DFT results

formula	space group	theory	density of states within about 0.2 eV of the Fermi level [states/eV per atom]	largest spin moment on one atom [μB]	largest orbital moment on one atom, in size [μB]
orthorhombic MnPt3Fe4	Pmmm, no. 47	r2SCAN+SOC	0.581	3.827	0.071